Calculated properties

Calculations on vanadium (V, which isn't a vacancy) on Ta's site in B-Ta2O5 (space group C2/c) with DFT-HSE06 yield a nearest-neighbor V-O distance (charge state +2) of 1.61 Å, a V dopant offset from the lattice site at q = +2 of 0.25 Å, a nearest-neighbor V-O distance (charge state 0) of 1.62 Å, a V dopant offset from the lattice site at q = 0 of 0.06 Å, a nearest-neighbor V-O distance (charge state -1) of 1.65 Å and a V dopant offset from the lattice site at q = -1 of 0.09 Å.
With DFT-r2SCAN, we obtain for a substitutional vanadium impurity at the titanium site in anatase (TiO2) a nearest-neighbor V-O distance (charge state 0) of 1.91 Å, a V dopant offset from the lattice site at q = 0 of 0.01 Å, a nearest-neighbor V-O distance (charge state -1) of 1.92 Å and a V dopant offset from the lattice site at q = -1 of 0.05 Å.
Calculations on a substitutional vanadium impurity at the hafnium site in baddeleyite-type HfO2 with DFT-HSE06 yield a nearest-neighbor V-O distance (charge state -2) of 2.03 Å and a V dopant offset from the lattice site at q = -2 of 0.21 Å.
Calculations on a substitutional vanadium impurity at the zirconium site in tetragonal ZrO2 with DFT-r2SCAN (remark: this charge state isn't settled) yield a nearest-neighbor V-O distance (charge state -3) of 2.00 Å and a V dopant offset from the lattice site at q = -3 of 0.29 Å.
With DFT-HSE06, we obtain for a substitutional vanadium impurity at the beryllium site in alpha-BeO a nearest-neighbor V-O distance (charge state +3) of 1.70 Å, a V dopant offset from the lattice site at q = +3 of 0.09 Å, a nearest-neighbor V-O distance (charge state +2) of 1.74 Å, a V dopant offset from the lattice site at q = +2 of 0.20 Å, a nearest-neighbor V-O distance (charge state +1) of 1.84 Å and a V dopant offset from the lattice site at q = +1 of 0.17 Å.
With DD-RSH-CAM, we obtain for a substitutional vanadium impurity at the yttrium site in C-type Y2O3 (Wyckoff position 24d, coordinated by 6 O at an average distance of 2.28 Å) (remark: this charge state isn't settled) a nearest-neighbor V-O distance (charge state +3) of 1.72 Å and a V dopant offset from the lattice site at q = +3 of 0.23 Å.